DFT results

| crystal | space group | functional | result |
|---|---|---|---|
| BaCuPuS₃ | #63 | r2SCAN | net spin moment 0.83 μB per atom |
| C9H14Br2O2 | P-1 | r2SCAN+rVV10 | electron band mass 11.00 mₑ |
| Mn4FeGe3 | P-31m | r2SCAN | Ge 4p orbital occupancy per atom 3.3; centroid of the occupied Ge 4p PDOS (EF = 0) -4.25 eV |
| C11H11ClN2O | P21 | r2SCAN+rVV10 | volume 9.5 A^3/atom |